First-principles data

With HSE06+SOC, we obtain for a 2D sheet of WMoSSe3 a calculated largest gap near E_F of 1.867 eV and a calculated E_LUMO − E_HOMO of 1.867 eV.
Calculations on Te incorporated on the As sublattice (TeAs) (6-fold site) in Sr2CdAs2 in Cmc2_1 (on 1 of 12 sublattice sites) with HSE06 yield a calculated largest gap near E_F of 1.177 eV and a calculated E_LUMO − E_HOMO of 0.000 eV.
Calculations on Cl substituting for O in K4IrO4 in C2/m (1 in 16) with HSE06 yield a calculated largest gap near E_F of 1.971 eV, a calculated E_LUMO − E_HOMO of 1.971 eV, a total spin moment m_s of the cell of 11 μB and a largest single-site spin moment (m_max) of 1.431 μB.
Calculations on a neutral Ga-on-Al antisite (site 2 of 2) in GaAl2B3N6 in Pm (24-atom cell) with r2SCANh yield a calculated largest gap near E_F of 4.318 eV and a calculated E_LUMO − E_HOMO of 4.318 eV.